Relaxed structures from a DFT study of CH3C(C)CH2 adsorbed on Al-terminated D023-ZrAl3(110)

They can include metastable forms and reference structures, such as a clean host or a free molecule. Learned potentials proposed many of the starting structures, and made any amorphous part.

A slab (Al66C4H5Zr18), relaxed in rev-vdW-DF2 with the first 48 atoms held:
93
Lattice="12.1265 0 0 -0.2084 12.1247 0 0 0 25" pbc="T T F"
Al 6.063 0 6
Al 0.993 1.01 6
Al 8.05 2.021 6
Al 2.979 3.031 6
Al 10.036 4.042 6
Al 4.966 5.052 6
Al -0.104 6.062 6
Al 6.952 7.073 6
Al 1.882 8.083 6
Al 8.938 9.094 6
Al 3.869 10.104 6
Al 10.925 11.114 6
Al 3.529 0.505 7.417
Zr 10.662 1.439 7.417
Zr 5.437 2.602 7.417
Al 0.444 3.537 7.417
Al 7.502 4.546 7.417
Zr 2.508 5.481 7.417
Zr 9.41 6.644 7.417
Al 4.416 7.579 7.417
Al 11.474 8.588 7.417
Zr 6.481 9.523 7.417
Zr 1.256 10.685 7.417
Al 8.389 11.62 7.417
Al 6.063 0 8.834
Al 0.993 1.01 8.834
Al 8.05 2.021 8.834
Al 2.979 3.031 8.834
Al 10.036 4.042 8.834
Al 4.966 5.052 8.834
Al -0.104 6.062 8.834
Al 6.952 7.073 8.834
Al 1.882 8.083 8.834
Al 8.938 9.094 8.834
Al 3.869 10.104 8.834
Al 10.925 11.114 8.834
Zr 3.451 0.581 10.25
Al 10.584 1.516 10.25
Al 5.515 2.525 10.25
Zr 0.522 3.46 10.25
Zr 7.423 4.623 10.25
Al 2.43 5.558 10.25
Al 9.488 6.567 10.25
Zr 4.495 7.502 10.25
Zr 11.396 8.665 10.25
Al 6.403 9.599 10.25
Al 1.334 10.608 10.25
Zr 8.467 11.543 10.25
Al 8.036 2.013 11.637
Al 10.033 4.047 11.578
Al -0.099 6.062 11.586
Al 1.879 8.069 11.586
Al 3.864 10.101 11.583
Al 6.063 0.008 11.662
Al 1.003 1.022 11.719
Al 2.98 3.023 11.687
Al 6.953 7.074 11.699
Al 8.951 9.121 11.72
Al 10.902 11.105 11.717
Al 5.008 5.056 11.759
Zr 10.638 1.456 13.046
Zr 9.437 6.658 13.039
Zr 1.244 10.649 13.036
Zr 5.45 2.548 13.089
Zr 2.539 5.448 13.095
Zr 6.464 9.541 13.054
Al 7.472 4.619 13.24
Al 3.442 0.52 13.347
Al 0.482 3.477 13.368
Al 11.407 8.654 13.432
Al 8.423 11.588 13.371
Al 4.525 7.477 13.495
Al 10.068 4.089 14.235
Al -0.075 6.066 14.242
Al 1.891 8.063 14.243
Al 3.829 10.074 14.232
Al 8.165 2.125 14.354
Al 5.794 12.013 14.412
Al 0.974 0.999 14.509
Al 2.904 2.987 14.457
Al 6.997 7.087 14.497
Al 8.944 9.13 14.544
Al 10.89 11.115 14.539
Al 5.063 5.005 14.76
C 6.431 1.672 15.173
C 5.654 2.479 16.012
H 7.003 4.158 16.249
C 5.934 3.905 16.32
H 4.156 0.939 16.449
C 4.569 1.866 16.876
H 3.747 2.564 17.107
H 5.53 4.225 17.292
H 5.035 1.613 17.847

A slab (Al66C4H5Zr18), relaxed in rev-vdW-DF2 with the first 48 atoms held:
93
Lattice="12.1265 0 0 -0.2084 12.1247 0 0 0 25" pbc="T T F"
Al 6.063 0 6
Al 0.993 1.01 6
Al 8.05 2.021 6
Al 2.979 3.031 6
Al 10.036 4.042 6
Al 4.966 5.052 6
Al -0.104 6.062 6
Al 6.952 7.073 6
Al 1.882 8.083 6
Al 8.938 9.094 6
Al 3.869 10.104 6
Al 10.925 11.114 6
Al 3.529 0.505 7.417
Zr 10.662 1.439 7.417
Zr 5.437 2.602 7.417
Al 0.444 3.537 7.417
Al 7.502 4.546 7.417
Zr 2.508 5.481 7.417
Zr 9.41 6.644 7.417
Al 4.416 7.579 7.417
Al 11.474 8.588 7.417
Zr 6.481 9.523 7.417
Zr 1.256 10.685 7.417
Al 8.389 11.62 7.417
Al 6.063 0 8.834
Al 0.993 1.01 8.834
Al 8.05 2.021 8.834
Al 2.979 3.031 8.834
Al 10.036 4.042 8.834
Al 4.966 5.052 8.834
Al -0.104 6.062 8.834
Al 6.952 7.073 8.834
Al 1.882 8.083 8.834
Al 8.938 9.094 8.834
Al 3.869 10.104 8.834
Al 10.925 11.114 8.834
Zr 3.451 0.581 10.25
Al 10.584 1.516 10.25
Al 5.515 2.525 10.25
Zr 0.522 3.46 10.25
Zr 7.423 4.623 10.25
Al 2.43 5.558 10.25
Al 9.488 6.567 10.25
Zr 4.495 7.502 10.25
Zr 11.396 8.665 10.25
Al 6.403 9.599 10.25
Al 1.334 10.608 10.25
Zr 8.467 11.543 10.25
Al 8.049 2.022 11.529
Al 10.028 4.05 11.578
Al -0.099 6.066 11.582
Al 1.884 8.078 11.582
Al 3.869 10.118 11.568
Al 6.052 0.021 11.68
Al 1.005 1.013 11.704
Al 6.948 7.076 11.714
Al 8.94 9.12 11.727
Al 10.904 11.101 11.719
Al 2.973 3.013 11.761
Al 4.993 5.07 11.777
Zr 10.668 1.454 13.04
Zr 2.488 5.501 13.031
Zr 9.437 6.659 13.04
Zr 1.249 10.662 13.036
Zr 5.448 2.63 13.098
Zr 6.454 9.538 13.076
Al 3.49 0.51 13.237
Al 7.466 4.658 13.323
Al 0.498 3.493 13.387
Al 4.466 7.52 13.413
Al 11.398 8.663 13.424
Al 8.392 11.605 13.463
Al 8.1 2.086 14.141
Al 10.053 4.063 14.229
Al -0.093 6.073 14.238
Al 1.871 8.073 14.235
Al 3.841 10.075 14.218
Al 5.986 0.022 14.517
Al 1.026 1.007 14.519
Al 6.951 7.071 14.544
Al 10.907 11.113 14.543
Al 2.915 2.969 14.627
Al 8.936 9.122 14.552
Al 4.976 5.108 14.696
C 4.768 3.208 15.329
C 5.575 2.362 16.09
H 4.258 0.663 16.292
C 5.329 0.92 16.297
H 7.095 3.884 16.48
C 6.734 2.925 16.883
H 7.575 2.217 16.98
H 5.824 0.511 17.189
H 6.365 3.108 17.909
